DFT results

NaCl-type PaAs was studied in r2SCAN, where its unscreened Drude ħω_p equals 2.61 eV, its lowest bulk plasmon energy equals 13.05 eV, its solar absorptance α_s (opaque) equals 53 %, its visible light transmittance of a 10 nm film equals 56 % and its avg. Im ε_inter for λ from 800 to 2500 nm equals 30.

Ti3Ir2Au (P4/mmm) was studied in r2SCAN, where its unscreened Drude ħω_p equals 4.50 eV, its smallest principal value of unscreened ħω_p equals 3.58 eV, its lowest bulk plasmon energy equals 12.48 eV, its solar absorptance α_s (opaque) equals 42 %, its visible light transmittance of a 10 nm film equals 18 % and its spectral width of the hyperbolic regime equals 0.00 eV.

TiNi6Al5 (Immm) was studied in r2SCAN, where its unscreened Drude ħω_p equals 4.22 eV, its smallest principal value of unscreened ħω_p equals 3.44 eV, its lowest bulk plasmon energy equals 17.36 eV, its quasi-static Q_LSPR (−ε_1/ε_2) at 633 nm equals 0.03, its solar absorptance α_s (opaque) equals 43 % and its visible light transmittance of a 10 nm film equals 30 %.

La3Mg3Ir2Pd (P-62m) was studied in r2SCAN, where its unscreened Drude ħω_p equals 2.77 eV, its smallest principal value of unscreened ħω_p equals 2.41 eV, its lowest bulk plasmon energy equals 12.25 eV, its quasi-static Q_LSPR (−ε_1/ε_2) at 633 nm equals 0.12, its solar absorptance α_s (opaque) equals 40 % and its visible light transmittance of a 10 nm film equals 26 %.